Calculated properties

With r²SCAN, we obtain for Ba2HfZrO6 (Fm-3m) a D_calc of 7.22 g/cm³, an energy relative to the most stable decomposition products of 0 meV atom⁻¹ and an E_coh of 6.94 eV/atom.